PET-MAD-S 1.6 (machine-learned potential) run on In4AlPSb4 [R3m, rhombohedral] finished: volume = 31.9 Å³/atom